Calculated properties

According to DD-RSH-CAM, Mnᵢ in cubic ordered Ga₀.₂₅Al₀.₇₅P in #215 (alloy with an ordered atomic arrangement) (remark: this charge state isn't settled) has a r_min(Mn–P), charge state q = +2 of 2.43 angstrom, a r_min(Mn–P), charge state q = +1 of 2.42 angstrom and a r_min(Mn–P), charge state q = 0 of 2.43 angstrom.